DFT results

Q: What does DFT-HSE06 give for carbon on the silicon site near the interface of SiO2 with the polar faces of 4H-SiC (model 3) (4.7 Å into the amorphous SiO2 from interface 1, the Si face, (0001), of 4H-SiC against SiO2, at a site bonded to 4 O) (remark: one site in one model; shallow levels aren't counted)?
A: The stable charge across the gap of 4H-SiC is 0.00 e.